Computed values

compound  space group  method  remark  result
NbAu2  I4/mmm  r2SCAN  metallic, and in good metals electrons carry most of the heat  B/G 3.52; speed of longitudinal sound waves 3.91 km s⁻¹; shear wave velocity 1.78 km s⁻¹; average elastic wave velocity vm 2.00 km s⁻¹; Debye characteristic temperature 230 K; lower limit of lattice thermal conductivity 0.62 W/(m K)
triclinic CeH2I3  P-1  r2SCAN+rVV10  -  effective electron mass along a direction 2° from [010] 41 m₀